WMo2C3 (Amm2); DFT-HSE06; DOS within ~0.2 eV of E_F 0.141 states/eV per atom
CoAuIn3 (P3m1, #156), at 9 GPa; DFT-PBEsol; DOS within ~0.2 eV of E_F 0.315 states/eV per atom; orientationally averaged unscreened plasma frequency 4.425 eV; ħω_p,ab 4.872 eV; unscreened plasma frequency along c 3.355 eV; bulk resistivity × MFP, directional mean 18.26 10⁻¹⁶ Ω m²; bulk resistivity × MFP, basal plane 15.25 10⁻¹⁶ Ω m²
CaHfSb (P4/nmm); DFT-r2SCAN; DOS within ~0.2 eV of E_F 0.316 states/eV per atom; orientationally averaged unscreened plasma frequency 2.818 eV; ħω_p,ab 3.406 eV; bulk resistivity × MFP, directional mean 33.31 10⁻¹⁶ Ω m²; bulk resistivity × MFP, basal plane 22.72 10⁻¹⁶ Ω m²
YMn2Cu (R3m, #160), on the lattice of YMn2Zn; AM05 (remark: doubtful: a missing or small moment may come from starting with too little spin, or none); DOS within ~0.2 eV of E_F 0.579 states/eV per atom; mean Fermi velocity ⟨v_F⟩ 1.751 10⁵ m/s; maximum spin magnetic moment on a single atom 0.000 μB
CaPt2Zn3 (P6/mmm, #191); WC; DOS within ~0.2 eV of E_F 0.326 states/eV per atom
Mo2TiSi3 (Amm2, #38), -0.75% uniaxial strain along [010]; DFT-HSE06; DOS within ~0.2 eV of E_F 0.084 states/eV per atom; total energy per atom referenced to zero strain 0.838 meV per atom; uniaxial stress (tension positive) -2.563 GPa
Ta2Pb (I4/mmm, #139), -3.6% biaxial strain in the (110) plane; TM; DOS within ~0.2 eV of E_F 0.391 states/eV per atom; mean Fermi velocity ⟨v_F⟩ 5.135 10⁵ m/s; total energy per atom referenced to zero strain 61.44 meV per atom; ⟨σ_∥⟩ (tension positive) -15.36 GPa
RuIr (P4/nmm, #129); DFT (LDA); DOS within ~0.2 eV of E_F 0.856 states/eV per atom; mean Fermi velocity ⟨v_F⟩ 6.619 10⁵ m/s
NbAgRu (P63/mmc, #194), on the lattice of NbCuAg; rVV10; DOS within ~0.2 eV of E_F 1.191 states/eV per atom
LaMn2Sb2 (P-3m1, #164); DFT-HSE06; DOS within ~0.2 eV of E_F 0.410 states/eV per atom; maximum spin magnetic moment on a single atom 4.395 μB
InSnSb (P3m1), on the lattice of AuSnSb; DFT-r2SCAN; DOS within ~0.2 eV of E_F 0.375 states/eV per atom
Mg2RuCd (Imm2, #44), on the lattice of Mg2RuIn; DFT-HSE06; DOS within ~0.2 eV of E_F 0.425 states/eV per atom; mean Fermi velocity ⟨v_F⟩ 5.896 10⁵ m/s